Calculated properties

With DFT-r2SCAN, we obtain for a random alloy of SrIn1.25Y0.75O4 [Pnma] a cell volume per atom of 13.8 Å3/atom.
With DFT-r2SCAN, we obtain for the point defect V_Sr× in SrZnF4 [I41/a] (Sr-rich growth conditions) a ΔE_f of 14.06 eV.
With DFT-r2SCAN, we obtain for Cu5O4(PO4)2(100) [P-1] (top layer O (out of 3 O), then O, half a plane of P, 2 O (out of 3 O) and O) a local magnetic moment of the topmost Cu atoms of 0.01 Bohr magnetons.
Calculations on CoPtS4 [P2/m] with r2SCAN+rVV10 yield an E_exf of 46.9 meV/Å^2, a per-atom exfoliation energy of 161 meV atom⁻¹, a monolayer DOS at E_F of 0.78 per eV per atom and a monolayer work function of 6.34 eV.
With r2SCAN+rVV10 with HSE06 band edges, we obtain for the point defect La_Ba in Ba4TiSb4 [P42/nmc] (growth conditions most conducive to defect formation) a defect formation energy at mid-gap of 0.58 eV.
Calculations on Zn(NO3)2·2H2O(010) [P21/c] (top layer O, then O, N, H, half a plane of O, H and Zn, from the bulk band edges) with DFT-HSE06 yield an electron affinity χ of 3.09 eV.
Calculations on MgTaN2(100) [I41/amd] (top layer MgTaN2, then MgTaN2) with DFT-r2SCAN yield an electron work function of 2.22 eV.
Calculations on the point defect Sn_Mg in Ag2MgSnS4 [P-42m] with r2SCAN with HSE06 band edges (remark: further charges may be stable) yield a (2+/+) level relative to the valence band maximum of 0.77 eV, a (2+/+) level's depth below the conduction band minimum of 0.82 eV, a (+/0) level relative to the valence band maximum of 0.86 eV and a (+/0) level's depth below the conduction band minimum of 0.74 eV.
Calculations on the point defect V_O in Hf3ZrO8 [I-42m] (site multiplicity 8, Wyckoff letter i, coordinates 0.25, 0.25, 0.35) with r2SCAN with HSE06 band edges (remark: further charges may be stable) yield a zero-phonon line (ZPL) for hole capture at q = 0 of 4.50 eV, a relaxation energy for hole capture in charge state 0 of 1.21 eV, a mean phonon energy ħω for hole capture at q = 0 of 46 meV, a lower-bound Huang-Rhys factor for capture of a hole by the defect with charge 0 of 26.5, a classical barrier ΔE_b for non-radiative hole capture in the 0 charge state of 2.23 eV and a peak photon energy emitted if hole capture by the 0 charge state is radiative of 3.29 eV.
With DFT-r2SCAN, we obtain for the Sn_Zn-H_i associate in wurtzite ZnO a metastable (2+/+) level relative to the valence band maximum of 0.05 eV.
With DFT-HSE06, we obtain for GeSi15(131) [P-1] (top layer GeSi15, then GeSi15, from the bulk band edges) an ionization potential (IP) of 5.25 eV.
With r2SCAN with HSE06 band edges, we obtain for the point defect Al_Ca in CaAlTaO5 [C2/c] a zero-phonon line (ZPL) for hole capture at q = 0 of 4.54 eV, a relaxation energy for hole capture in charge state 0 of 1.39 eV, a mean phonon energy ħω for hole capture at q = 0 of 59 meV, a lower-bound Huang-Rhys factor for capture of a hole by the defect with charge 0 of 23.4, a classical barrier ΔE_b for non-radiative hole capture in the 0 charge state of 1.80 eV and a peak photon energy emitted if hole capture by the 0 charge state is radiative of 3.15 eV.
Calculations on the point defect H_i in tetradymite-type Bi2Te2Se (growth conditions most conducive to defect formation) with r2SCAN+rVV10 with HSE06 band edges yield a defect formation energy at mid-gap of 1.45 eV.
Calculations on the point defect H_i in MgHg3Te4 [P-43m] (growth conditions most conducive to defect formation) with r2SCAN+rVV10 with HSE06 band edges yield a defect formation energy at mid-gap of 1.47 eV.
With r2SCAN+rVV10 with HSE06 band edges, we obtain for N vacancy in C10H6N2O4 [P-1] (site 2i at 0.42 0.03 0.19, in equilibrium with the phases into which the crystal would decompose) an E_form at the VBM (q = +1) of 1.00 eV, an E_form at the VBM (q = 0) of 1.11 eV and an E_form at the VBM (q = -1) of 3.47 eV.
Calculations on In on N's site in In2(CN2)3 [R-3c] with r2SCAN with HSE06 band edges yield a spectral width of the emission at room temperature (e⁻ capture, initial q = +4) of 0.45 eV.
With r2SCAN with HSE06 band edges, we obtain for interstitial Li in MgCN2 [P63/mmc] (in the growth that favours it most) (remark: further charges may be stable) an E_form at the VBM (q = +1) of -1.27 eV and an E_form at the VBM (q = 0) of 2.35 eV.
With DFT-HSE06, we obtain for P on O's site in Ba3(BO3)P [P63/mmc] a (3+/+) level relative to the valence band maximum of 0.18 eV, a (3+/+) level's depth below the conduction band minimum of 2.09 eV, a (+/-) level relative to the valence band maximum of 0.97 eV and a (+/-) level's depth below the conduction band minimum of 1.30 eV.
With r2SCAN with HSE06 band edges, we obtain for F on O's site in La2MgPtO6 [P21/c] (site 4e at 0.34 0.21 0.04) a number of unpaired spins in charge state +1 of 0.00, a number of unpaired spins in charge state 0 of 1 and a number of unpaired spins in charge state -1 of 0.00.
With DFT-HSE06, we obtain for F on O's site in BaTiO3 [Amm2] (site 4e at 0.5 0.24 0.27) (remark: further charges may be stable; By its imaginary polar vibration the perfect crystal would distort at 0 K, and these numbers are for the undistorted form) a (+/0) level relative to the valence band maximum of 3.29 eV and a (+/0) level's depth below the conduction band minimum of 0.63 eV.
With r2SCAN with HSE06 band edges, we obtain for the point defect Cl_O in Bi3SbO7 [P-1] (2i site at (0.47, 0.38, 0.18), under the growth conditions most favorable for the defect) a defect formation energy at mid-gap of 1.84 eV.
Calculations on N on Se's site in Ba2HfSe2S2 [I4/mmm] (in the growth that favours it most) with r2SCAN+rVV10 with HSE06 band edges (remark: further charges may be stable) yield a defect formation energy at mid-gap of 3.47 eV.
Calculations on BiMnO3(100) [Pnma] (top layer 2 O, then Bi) with DFT-r2SCAN yield a local magnetic moment of the topmost Mn atoms of 3.12 Bohr magnetons.
Calculations on Mn interstitial migration in β-Ga2O3 (q=+3, unpaired electrons: 4) with DFT-HSE06 yield an E_m along [0 1 0] of 0.59 eV.
Calculations on the point defect Al_Si in La2SiO5 [C2/c] with r2SCAN with HSE06 band edges yield a number of unpaired spins in charge state +1 of 0.00, a number of unpaired spins in charge state 0 of 1 and a number of unpaired spins in charge state -1 of 0.00.
Calculations on In4As3P(100) [Pmm2] (top layer In2AsP, then In2As2, from the bulk band edges) with DFT-HSE06 yield an electron affinity χ of 4.64 eV.
With DFT-HSE06, we obtain for C on N's site in beta-Si3N4 [P63/m] (site 2c at 1/3 2/3 0.25) a zero-phonon transition energy for electron capture by the q = 0 defect of 3.26 eV, a Franck–Condon shift for electron capture at charge 0 of 0.92 eV, a mean phonon energy ħω for electron capture at q = 0 of 94 meV, a S (Huang–Rhys, lower bound) for e⁻ capture at q = 0 of 9.8, a classical electron capture barrier ΔE_b (initial charge 0) of 1.48 eV and a peak emission energy E_em for electron capture at charge 0 (if radiative) of 2.34 eV.
With r2SCAN with HSE06 band edges, we obtain for the point defect Mg_Dy in DyPS4 [I41/acd] (Wyckoff position 8a (0, 0.25, 0.38)) (remark: 4f levels left out) a (0/-) level relative to the valence band maximum of 0.77 eV and a (0/-) level's depth below the conduction band minimum of 2.44 eV.
Calculations on the point defect Cu_Mg in MgTe [F-43m] with r2SCAN+rVV10 with HSE06 band edges yield a spectral width of the emission at room temperature (e⁻ capture, initial q = 0) of 0.27 eV.
Calculations on SrCaNi(PO4)2(01-1) [P-1] (top layer 2 O, then O, from the bulk band edges) with DFT-HSE06 yield an ionization potential (IP) of 7.42 eV.
With r2SCAN+rVV10, we obtain for the (011) surface of CaY4Bi5 [Immm] (ending in half a plane of Ca over Bi) a Ca surface-atom displacement along the outward normal, referenced to the slab center of -0.14 Å.
With r2SCAN with HSE06 band edges, we obtain for Bi vacancy in Hf3Ni4Bi4 [I-42m] (site 4e at 0 0 0.27) (remark: further charges may be stable) a (+/0) level relative to the valence band maximum of 0.34 eV and a (+/0) level's depth below the conduction band minimum of 0.22 eV.